According to r2SCAN, MgCdHf2Ti2O10 in Cm, monoclinic has a mean interatomic distance between magnesium and its 6 nearest neighbouring atoms of 2.126 Å and a mean interatomic distance between cadmium and its 6 nearest neighbouring atoms of 2.293 Å.